First-principles data

Formula  Symmetry  Method  V/N [A^3/atom]
Ca3PtGa3Sn2  P-62m, No. 189  DFT-PBEsol  21.9
V4Ni2Pd  Cmmm, No. 65  HISS+SOC  12.6
TaCo2Al5  P2/m, No. 10  EAM (force field)  15.1
Ag2Cu4Al  R3m, No. 160  DFT-PBEsol  13.6